Calculated properties

## La(111) on top of rock salt-type TaC(001)
r2SCAN+rVV10 results
work of separation: 2.57 J/m²
work of adhesion (at most twice the metal's surface energy): 1.70 J/m²
contact angle: 0 degrees
spacing: 2.50 Å

## MAX-phase Zr2InN(0001)/tetragonal SrWO4(101)
r2SCAN+rVV10 results
remark: this method failed a lab check: work of separation
work of separation: 1.94 J/m²